Calculated properties

With LDA, we obtain for the zinc blende polymorph of Al<sub>0.75</sub>Sc<sub>0.25</sub>N with an anion-site P fraction of 2.08% (fully relaxed, single Al<sub>36</sub>Sc<sub>12</sub>PN<sub>47</sub> SQS) (remark: the same calculation in HSE06 missed its lab check) a computed band gap (counting any defect levels) of 2.30 eV.
With r2SCAN+rVV10, we obtain for layered hexagonal phase of Zn<sub>0.67</sub>Mg<sub>0.33</sub>O with aluminum on 8.33% of the cation sites and a compensating cation-vacancy concentration of 4.17% of those sites, constrained to stay flat (fully relaxed, single Zn<sub>26</sub>Mg<sub>16</sub>Al<sub>4</sub>O<sub>48</sub> SQS) (remark: the same calculation in HSE06 missed its lab check) a computed band gap (counting any defect levels) of 2.12 eV.
With HSE06 on r2SCAN+rVV10 geometries, we obtain for a bilayer of GaSe-type GaInS2 (S-In-Ga-S from the bottom) on HfSe2 in AbC AbbA stacking (anion positions in capital letters, lowest plane first, strained to remove the lattice mismatch) (remark: not checked against measurements) a computed band gap of 1.20 eV.
With HSE06 on r2SCAN+rVV10 geometries, we obtain for polar orthorhombic (Pca21) ZrO2 ((011) film at +1% biaxial strain, uniform polarization reversal through the tetragonal structure) a computed band gap (at the transition state) of 5.86 eV.
Calculations on Hf<sub>0.5</sub>Zr<sub>0.5</sub>O<sub>2</sub> (polar orthorhombic, No. 29) doped with Al and W on 6.25% and 3.12% of the cation sites respectively (at zero stress, one Zr<sub>15</sub>Hf<sub>14</sub>Al<sub>2</sub>WO<sub>64</sub> SQS realization, spatially uniform switching, roles of polar and spacer layers exchanged) with HSE06 on r2SCAN+rVV10 geometries (remark: another path to the same state is lower) yield a computed band gap (at the transition state) of 4.28 eV.
Calculations on rock salt AlN with Sb on 8.33% of the cation sites (stress-free, one quasi-random Al44Sb4N48 cell) with HSE06 on r2SCAN+rVV10 geometries (remark: this method missed its lab check) yield a computed band gap (counting any defect levels) of 2.52 eV.
With r2SCAN+rVV10, we obtain for rs-AlN with 16.7 cation% Be and 16.7 cation% Ge (fully relaxed, single Al<sub>32</sub>Be<sub>8</sub>Ge<sub>8</sub>N<sub>48</sub> SQS) (remark: the same calculation in HSE06 missed its lab check) a computed band gap (counting any defect levels) of 3.18 eV.
With HSE06 on r2SCAN+rVV10 geometries, we obtain for a monolayer of Ga<sub>2</sub>S<sub>2</sub>Se adopting the α-In<sub>2</sub>Se<sub>3</sub> structure, layer sequence Se–Ga–S–Ga–S from top to bottom (geometry optimized from a polar guess, CN 4 metal at the bottom and CN 6 metal at the top) (remark: not checked against measurements) a computed band gap of 1.85 eV.